one molecule of H2S on a freestanding graphene monolayer missing one six-membered ring, with one hydrogen atom on each of the 6 pore-edge atoms by r²SCAN+rVV10 (remark: r2SCAN+rVV10 missed its lab check on the few such cases measured) -> permeation transition-state energy relative to the gas phase 2.92 eV, E(physisorbed system) − E(clean surface) − E(free adsorbate) -0.320 eV, energy barrier Eb for crossing the membrane from the physisorption well 3.24 eV